Calculated properties

According to optB88-vdW, Pb2SbAuTe5 [P3m1, trigonal] has a density of states within about 0.2 eV of the Fermi energy of 0.626 states/eV per atom. According to rigid-ion Morse (force field), BaSrTi2O6 [Fm-3m, cubic] (uniaxial [110] strain of +0.5%) has an energy difference ΔE with respect to the unstrained lattice of 0.233 meV/atom and a uniaxial stress (+ tensile, − compressive) of 1.195 GPa. At the AM05 level, MgIn2TiS6 [R3, rhombohedral] (remark: doubtful) shows an average electron effective mass of 0.39 m₀. At the PBE+D3(BJ) level, As4P3Cl3 [Pc, monoclinic] shows a unit-cell parameter a of 3.679 angstrom, a b of 9.961 angstrom, a c-axis lattice parameter of 13.30 angstrom, a theoretical density of 3.481 g/cm^3, a mean nearest-neighbour distance of 2.313 angstrom and a lattice parameter β (conventional cell) of 102.5 °.